Calculated properties

ZnNb6Te8 (P-3) | DFT (r2SCAN) | worst-axis ρ0λ: 177 ×10⁻¹⁶ Ω m²
Y4ZnSeS2 (P2/m) | DFT (r2SCAN) | worst-axis ρ0λ: 35.0 ×10⁻¹⁶ Ω m²